First-principles data

With DFT (r2SCAN), we obtain for the 119Sn Mössbauer effect in Sn3Ca5H [I4/mcm] a mean isomer shift against CaSnO3 or SnO2 of 1.90 mm/s.
With DFT (r2SCAN), we obtain for the 119Sn Mössbauer effect in Sn2In2Ba [I4/mmm] a mean isomer shift against CaSnO3 or SnO2 of 2.41 mm/s.
With DFT (r2SCAN), we obtain for the 119Sn Mössbauer effect in Sn6Ni6Sr [Immm] a mean isomer shift against CaSnO3 or SnO2 of 1.80 mm/s.
Calculations on the 119Sn Mössbauer effect in Sn2MnY6S14 [P3] with DFT (r2SCAN) yield a mean isomer shift against CaSnO3 or SnO2 of 1.36 mm/s.
Calculations on the 119Sn Mössbauer effect in Sn4Pd4Y3 [Immm] with DFT (r2SCAN) yield a mean isomer shift against CaSnO3 or SnO2 of 1.74 mm/s.
With DFT (r2SCAN), we obtain for the 119Sn Mössbauer effect in Sn4IrNi3La2 [P-4m2] a mean isomer shift against CaSnO3 or SnO2 of 1.67 mm/s.
With DFT (r2SCAN), we obtain for the 119Sn Mössbauer effect in Sn2CuNi [Pmma] a mean isomer shift against CaSnO3 or SnO2 of 2.22 mm/s.
Calculations on the 119Sn Mössbauer spectrum of Ba2Zn4Sn3Ge [P-4m2] with DFT (r2SCAN) yield a mean isomer shift against CaSnO3 or SnO2 of 1.96 mm/s.